DFT results

| crystal | space group | system | method | volume per atom [Å³/atom] |
|---|---|---|---|---|
| Sr₅N₂Se₂ | C2/m, #12 | -1.5% equibiaxial strain in (001) | PBEsol | 25.3 |
| LaYP₂ | R-3m, #166 | - | PBEsol | 24.3 |